DFT results

At the r2SCAN level, Nb6AlIn [Pm-3] shows a N(E) within ~0.2 eV of EF of 1.373 states/eV per atom.

At the PBE+D2 level, an atomically thin sheet of ScGeInTe4 shows a N(E) within ~0.2 eV of EF of 0.438 states/eV per atom.

According to LAK, CsMoH3 [Pm-3m] (remark: doubtful) has a N(E) within ~0.2 eV of EF of 0.126 states/eV per atom and a spin polarization around the Fermi energy of 32.32 %.

According to SCAN, MoReSe4 [Cm] (-2.4% uniaxial strain along [100]) has a N(E) within ~0.2 eV of EF of 0.408 states/eV per atom.

According to PBEsol, an atomically thin sheet of VNi3Te8 (+1.5% biaxial strain in its plane) has a N(E) within ~0.2 eV of EF of 0.686 states/eV per atom, a spin polarization around the Fermi energy of 22.54 %, a largest atomic spin magnetic moment of 1.241 Bohr magnetons, a strain-induced change in total energy of 0.859 meV per atom and a mean in-plane 2D stress (positive = tensile) of 0.350 N/m.

At the PBE level, Mn2NiAuAs2 [R3m] shows a N(E) within ~0.2 eV of EF of 0.253 states/eV per atom, a spin polarization around the Fermi energy of 59.26 % and a largest atomic spin magnetic moment of 4.028 Bohr magnetons.

According to r2SCAN, Pd2GeIn [C222] (at 2.5 GPa) has a N(E) within ~0.2 eV of EF of 0.458 states/eV per atom and a Fermi-surface average of vF of 6.144 10⁵ m/s.

According to PBE+D3(BJ), TaPtS4 [P2/m] has a N(E) within ~0.2 eV of EF of 0.589 states/eV per atom.

At the PBEsol level, Zr2NSe [P4/mmm] shows a N(E) within ~0.2 eV of EF of 0.607 states/eV per atom and a Fermi-surface average of vF of 7.114 10⁵ m/s.

At the SCAN level, cubic niobium(III) nitride (remark: doubtful) shows a N(E) within ~0.2 eV of EF of 0.422 states/eV per atom.

At the PBE level, cubic Mn3Ga [Fm-3m] (+1% biaxial strain in the (001) plane, other dimensions held) (remark: not the ground state; doubtful) shows a N(E) within ~0.2 eV of EF of 1.023 states/eV per atom and a spin polarization around the Fermi energy of -39.17 %.

According to PBE, Pb3HgVP4 [P-43m] (at 8 GPa) (remark: doubtful) has a N(E) within ~0.2 eV of EF of 0.486 states/eV per atom.

At the optB88-vdW level, B1 hafnium(III) nitride shows a N(E) within ~0.2 eV of EF of 0.307 states/eV per atom and a Fermi-surface average of vF of 10.77 10⁵ m/s.

According to PBEsol, InB3Sb4 [Pm] has a N(E) within ~0.2 eV of EF of 0.157 states/eV per atom.

According to PBEsol, Sr2Zr2Se3Te3 [Amm2] (on the lattice of Ba2Zr2Se3Te3) has a N(E) within ~0.2 eV of EF of 0.232 states/eV per atom.

At the r2SCAN level, rammelsbergite (nickel diarsenide) [Pnnm] shows a N(E) within ~0.2 eV of EF of 0.354 states/eV per atom.

At the rev-vdW-DF2 level, VSnSe2S2 [P3m1] shows a N(E) within ~0.2 eV of EF of 0.416 states/eV per atom, a spin polarization around the Fermi energy of 77.50 % and a largest atomic spin magnetic moment of 1.179 Bohr magnetons.

At the WC level, MoRu4 [P-6m2] (+2% biaxial strain in the (0001) plane) shows a N(E) within ~0.2 eV of EF of 0.958 states/eV per atom.

At the revPBE level, Fe4PbSi3 [R3] shows a N(E) within ~0.2 eV of EF of 0.822 states/eV per atom, a spin polarization around the Fermi energy of -76.59 % and a largest atomic spin magnetic moment of 1.534 Bohr magnetons.

According to PBEsol, PdCd3 [Pm-3m] (+1.5% uniaxial strain along [001]) has a N(E) within ~0.2 eV of EF of 0.306 states/eV per atom, a Fermi-surface average of vF of 11.88 10⁵ m/s, a strain-induced change in total energy of 0.370 meV per atom and a stress along the uniaxial loading direction (positive for tension) of 0.413 GPa.

According to PBE, rhombohedral Sb [R-3m] (-1% uniaxial strain along [11-20]) (remark: doubtful: the average over energy may be far from the value at the Fermi level itself, and can even change the other way) has a N(E) within ~0.2 eV of EF of 0.069 states/eV per atom.

According to PW91, HfZrTaNb2N5 [Imm2] has a N(E) within ~0.2 eV of EF of 0.391 states/eV per atom.

At the LDA+SOC level, Ga3N2Sb [P3m1] (+2.25% biaxial strain in the (0001) plane, other dimensions held) (remark: doubtful: the k-mesh, or the interpolation on it, may be too coarse) shows a N(E) within ~0.2 eV of EF of 0.185 states/eV per atom.

According to PBE, δ-titanium(II) hydride [Fm-3m] (at 4.5 GPa) has a N(E) within ~0.2 eV of EF of 0.567 states/eV per atom, a Fermi-surface average of vF of 1.935 10⁵ m/s, an unscreened plasma energy averaged over polarisation directions of 2.926 eV and a ⟨ρλ⟩ (orientational average) of 10.72 10⁻¹⁶ Ω m².

At the PBE level, AgInSn [Cm] (+2% biaxial strain in the (010) plane) shows a N(E) within ~0.2 eV of EF of 0.458 states/eV per atom and an average in-plane stress (tensile positive) of 0.748 GPa.

According to PBEsol, elemental selenium [Pbam] has a N(E) within ~0.2 eV of EF of 0.487 states/eV per atom.

At the revTPSS level, PbGe [F-43m] shows a N(E) within ~0.2 eV of EF of 0.178 states/eV per atom and a Fermi-surface average of vF of 8.239 10⁵ m/s.

At the PBE+D3(BJ) level, VPtSe4 [C2/m] (-2.4% biaxial strain in the (100) plane) shows a N(E) within ~0.2 eV of EF of 0.411 states/eV per atom, a spin polarization around the Fermi energy of 57.07 %, a largest atomic spin magnetic moment of 1.224 Bohr magnetons, a strain-induced change in total energy of 9.491 meV per atom and an average in-plane stress (tensile positive) of -3.037 GPa.

At the PBEsol level, orthorhombic palladium monogermanide shows a N(E) within ~0.2 eV of EF of 0.255 states/eV per atom.

According to LAK, WC-type vanadium(III) nitride (remark: doubtful) has a N(E) within ~0.2 eV of EF of 0.097 states/eV per atom.

At the r2SCAN level, PdIn [P-6m2] shows a N(E) within ~0.2 eV of EF of 0.424 states/eV per atom and a Fermi-surface average of vF of 7.851 10⁵ m/s.

According to PBEsol, Hf4Ru2BN [P-3m1] has a N(E) within ~0.2 eV of EF of 0.726 states/eV per atom.